{"compound": "Ta₂TiVC₄", "space_group": "Pmm2", "method": "PBEsol", "lowest optical phonon frequency at Γ (imaginary shown as negative) [cm^-1]": 78.38}
{"compound": "La₃Y₃InGa₂Ge₃", "space_group": "C2", "system": "biaxially strained by +1.5% in the (001) plane", "method": "PET-OMat-S (machine-learned potential)", "lowest optical phonon frequency at Γ (imaginary shown as negative) [cm^-1]": 64.98}
{"compound": "chalcopyrite ZnSnN₂", "method": "PBEsol+SOC", "lowest optical phonon frequency at Γ (imaginary shown as negative) [cm^-1]": 136.6}
{"compound": "B20 RuGe", "space_group": "P2₁3", "system": "uniaxial strain ∥ [001]: -1%", "method": "PBEsol", "lowest optical phonon frequency at Γ (imaginary shown as negative) [cm^-1]": 116.5}
{"compound": "Mg₂GeO₄", "space_group": "Cmc2₁", "method": "MACE-MPA-0+D3(BJ) (machine-learned potential)", "lowest optical phonon frequency at Γ (imaginary shown as negative) [cm^-1]": 65.92}
{"compound": "Zr₃S₄Te₂", "space_group": "P3m1", "system": "under biaxial strain of -3% in the (0001) plane, other dimensions fixed", "method": "r²SCAN+D3(BJ)", "lowest optical phonon frequency at Γ (imaginary shown as negative) [cm^-1]": 23.61}
{"compound": "Pb₂TiNbO₆", "space_group": "P4/mmm", "method": "PBEsol", "lowest optical phonon frequency at Γ (imaginary shown as negative) [cm^-1]": -28.53}
{"compound": "HgCd4Se4Te", "space_group": "Imm2", "system": "on the lattice of HgZn4Se4Te", "method": "r2SCAN", "lowest optical phonon frequency at Γ (imaginary shown as negative) [cm^-1]": -41.51}
{"compound": "Ba₃Ga₂O₆", "space_group": "I4/mmm", "method": "PBEsol", "lowest optical phonon frequency at Γ (imaginary shown as negative) [cm^-1]": 65.72}
{"compound": "Ca2SbBr", "space_group": "R-3m", "method": "PBEsol", "lowest optical phonon frequency at Γ (imaginary shown as negative) [cm^-1]": 52.81}
{"compound": "Be2Zn3S4Te", "space_group": "R3m", "method": "PET-OMAD-S (machine-learned potential)", "lowest optical phonon frequency at Γ (imaginary shown as negative) [cm^-1]": 47.47, "average κ_L at 300 K [W/(m·K)]": 22.17, "κ_ph(300 K) perpendicular to the c axis [W/(m·K)]": 24.92, "κ_L along the c axis at 300 K [W/(m·K)]": 16.68, "mean κ_lat of the monoisotopic crystal at T = 300 K [W/(m·K)]": 24.09}
{"compound": "Fe₂PtPd", "space_group": "P4/mmm", "system": "biaxially strained by +1.6% in the (001) plane", "method": "r2SCAN", "lowest optical phonon frequency at Γ (imaginary shown as negative) [cm^-1]": 107.0}
{"compound": "TiMoAl₂", "space_group": "Imm2", "method": "MACE-MPA-0 (machine-learned potential)", "lowest optical phonon frequency at Γ (imaginary shown as negative) [cm^-1]": 123.4}
{"compound": "Ge₅SSe₃Te", "space_group": "R3m", "method": "r2SCAN", "lowest optical phonon frequency at Γ (imaginary shown as negative) [cm^-1]": 34.73}
{"compound": "AsF₄", "space_group": "P1", "system": "at p = 4.5 GPa", "method": "MACE-MPA-0+D3(BJ) (machine-learned potential)", "lowest optical phonon frequency at Γ (imaginary shown as negative) [cm^-1]": 68.75}
{"compound": "zinc-blende BP", "space_group": "F-43m", "system": "+1% uniaxial strain along [110]", "experiment": "unstrained BP (F-43m): electronic permittivity 7.8 (300 K), refractive index 3", "method": "r2SCAN", "lowest optical phonon frequency at Γ (imaginary shown as negative) [cm^-1]": 805.1, "ε_∞ (isotropic average)": 8.750, "mean long-wavelength refractive index": 2.958}
{"compound": "Zr₄GeSi", "space_group": "I422", "system": "biaxially strained by -4.5% in the (100) plane", "method": "r2SCAN", "lowest optical phonon frequency at Γ (imaginary shown as negative) [cm^-1]": 133.1}
{"compound": "WNb₂Mo₃", "space_group": "P4/mmm", "method": "PBEsol", "lowest optical phonon frequency at Γ (imaginary shown as negative) [cm^-1]": 87.65, "basal-plane resistivity due to electron-phonon scattering at 300 K [uOhm cm]": 4.306, "phonon-limited resistivity along the c axis at 300 K [uOhm cm]": 5.454, "λ": 0.257, "electron MFP at 300 K [nm]": 17.42}
{"compound": "HfMoGe", "space_group": "Pnma", "system": "biaxially strained by +3% in the (100) plane", "method": "SevenNet-l3i5 (machine-learned potential)", "lowest optical phonon frequency at Γ (imaginary shown as negative) [cm^-1]": 69.29}
{"compound": "CaZnO₂", "space_group": "Cmcm", "method": "PBEsol", "lowest optical phonon frequency at Γ (imaginary shown as negative) [cm^-1]": -55.15, "ε_∞ (isotropic average)": 4.339, "mean long-wavelength refractive index": 2.083}
{"compound": "RbCdTlCl6", "space_group": "P312", "method": "LDA", "remark": "doubtful: it relaxed to a cell whose proportions differ from the given one's by over 8%", "lowest optical phonon frequency at Γ (imaginary shown as negative) [cm^-1]": 31.00}
{"compound": "L12 PtPd3", "space_group": "Pm-3m", "system": "-3% biaxial strain in the (001) plane", "method": "LDA", "lowest optical phonon frequency at Γ (imaginary shown as negative) [cm^-1]": 135.6}
{"compound": "CaIn₂Te₄", "space_group": "I4/m", "method": "HSE06", "lowest optical phonon frequency at Γ (imaginary shown as negative) [cm^-1]": -26.82}
{"compound": "In₂AlGaS₄", "space_group": "I-42m", "method": "LDA", "lowest optical phonon frequency at Γ (imaginary shown as negative) [cm^-1]": -61.08}
{"compound": "BaHN", "space_group": "I4mm", "method": "PBEsol", "lowest optical phonon frequency at Γ (imaginary shown as negative) [cm^-1]": 158.9, "ε_∞ (isotropic average)": 5.132, "mean long-wavelength refractive index": 2.265, "birefringence n_∥ − n_⊥ relative to the optic axis": -0.111}
{"compound": "MgY₃O", "space_group": "Pmmm", "method": "PBEsol", "lowest optical phonon frequency at Γ (imaginary shown as negative) [cm^-1]": 102.0, "λ": 0.391, "electron MFP at 300 K [nm]": 4.921}
{"compound": "CaPdAl₆", "space_group": "P4/mmm", "system": "biaxially strained by -2.4% in the (001) plane", "method": "PBEsol", "lowest optical phonon frequency at Γ (imaginary shown as negative) [cm^-1]": 102.5}
{"compound": "ScIrGa₅", "space_group": "P4/mmm", "method": "HISS", "lowest optical phonon frequency at Γ (imaginary shown as negative) [cm^-1]": 96.03}
{"compound": "Ti₆Cd₂Cu", "space_group": "Fmmm", "system": "uniaxial strain ∥ [010]: +1.5%", "method": "PBEsol", "lowest optical phonon frequency at Γ (imaginary shown as negative) [cm^-1]": 88.47}
{"compound": "MgAg₂GeTe₄", "space_group": "I-42m", "method": "HSE06", "lowest optical phonon frequency at Γ (imaginary shown as negative) [cm^-1]": 35.49}
{"compound": "NbWAl", "space_group": "Imma", "method": "r2SCAN", "lowest optical phonon frequency at Γ (imaginary shown as negative) [cm^-1]": 82.80}
{"compound": "Rb₂SrSnTe₄", "space_group": "I-42m", "method": "HSE12s", "lowest optical phonon frequency at Γ (imaginary shown as negative) [cm^-1]": 47.08}